Simulation summary

Cu3PSeS3 (Pmn2_1, No. 31)
functional: r2SCAN+rVV10
ρ_calc: 4.66 g/cm³
E_hull (compound itself excluded from the hull): 9 meV per atom
cohesion energy: 3.81 eV/atom

LuMn2 (Cmcm, No. 63)
functional: DFT-r2SCAN
ρ_calc: 8.62 g/cm³
E_hull (compound itself excluded from the hull): 15 meV per atom
cohesion energy: 3.70 eV/atom
DOS at the Fermi level: 0.72 per eV per atom

Ti2Be3P (P63/mmc), no spin
functional: DFT-r2SCAN
ρ_calc: 3.87 g/cm³
cohesion energy: 4.54 eV/atom
DOS at the Fermi level: 0.498 per eV per atom

NaSrFeIrO6 (R3, No. 146)
functional: r2SCAN+U
ρ_calc: 5.81 g/cm³
E_hull (compound itself excluded from the hull): 48 meV per atom

Ti2TaO6 (P42/mnm)
functional: DFT-r2SCAN
ρ_calc: 6.26 g/cm³
E_hull (compound itself excluded from the hull): -6 meV per atom
cohesion energy: 7.03 eV/atom
DOS at the Fermi level: 0.16 per eV per atom

AgMn3F10 (C2/m)
functional: DFT-PBE
ρ_calc: 3.82 g/cm³
E_hull (compound itself excluded from the hull): 6 meV per atom
cohesion energy: 4.08 eV/atom

ArOs2O6 (Fd-3m, No. 227)
functional: r2SCAN+rVV10
ρ_calc: 6.72 g/cm³
E_hull (compound itself excluded from the hull): 84 meV per atom
cohesion energy: 4.70 eV/atom
DOS at the Fermi level: 0.30 per eV per atom

Cr5F13 (P2_1/m, No. 11)
functional: r2SCAN+U
ρ_calc: 3.77 g/cm³
E_hull (compound itself excluded from the hull): 33 meV per atom

Co2CrS6 (Pnnm, No. 58)
functional: DFT-PBE
ρ_calc: 4.66 g/cm³
E_hull (compound itself excluded from the hull): 45 meV per atom
cohesion energy: 4.05 eV/atom
DOS at the Fermi level: 0.31 per eV per atom

CrCoNiGa (F-43m, No. 216)
functional: DFT-PBE
ρ_calc: 8.23 g/cm³
E_hull (compound itself excluded from the hull): 89 meV per atom
cohesion energy: 4.24 eV/atom
DOS at the Fermi level: 0.57 per eV per atom

TiTaOs2 (Cmmm)
functional: DFT-PBE
ρ_calc: 16.32 g/cm³
cohesion energy: 8.05 eV/atom
DOS at the Fermi level: 0.56 per eV per atom

Tl2BiInO4 (P2/c, No. 13)
functional: r2SCAN+rVV10
ρ_calc: 9.82 g/cm³
E_hull (compound itself excluded from the hull): 98 meV per atom
cohesion energy: 3.85 eV/atom

Rb3PdH5 (P4/mbm, No. 127)
functional: DFT-r2SCAN
ρ_calc: 3.40 g/cm³
E_hull (compound itself excluded from the hull): -1 meV per atom
cohesion energy: 2.33 eV/atom

Cs2KCoF6 (Fm-3m)
functional: DFT-r2SCAN
ρ_calc: 4.54 g/cm³
E_hull (compound itself excluded from the hull): -46 meV per atom
cohesion energy: 4.01 eV/atom

LaGaGe (P2_13, No. 198)
functional: DFT-r2SCAN
ρ_calc: 6.23 g/cm³
cohesion energy: 4.25 eV/atom

IrVO4 (P-42_1m, No. 113)
functional: DFT-r2SCAN
ρ_calc: 8.35 g/cm³
cohesion energy: 5.64 eV/atom
DOS at the Fermi level: 0.136 per eV per atom